Computed values

Formula; Case; Theory; Remark; Binding energy of the Mo 3d5/2 photoemission line (zero at the Fermi level, calibrated using one measured line) [eV]; Mo 3d5/2 core-level shift with respect to the substrate line [eV]
p(2×1)-O/Mo(110) (0.5 ML, threefold hollow); "surface Mo atom (bonded to 2 O and 10 Mo, and to N of the adsorbate; 1.0 Å below the adsorbate-free surface's top heavy atom) beside the adsorbed product of the step SiH3(NiPr2) → SiH3* + NiPr2*, coverage = 0.89/nm2"; RPBE ΔSCF on r2SCAN+rVV10 geometries; "its lab check passed, but had no case like this; the product may have lower forms"; 228.31; 0.41